Simulation summary

crystal  functional  remark  formation energy with CH$_4$(g) and H$_2$(g) as reference states [eV]
CCC adsorbed on Mo(111)  r2SCAN+rVV10//rev-vdW-DF2  the same calculation in rev-vdW-DF2 missed its lab check; some starts fell apart, so it may be short-lived  4.14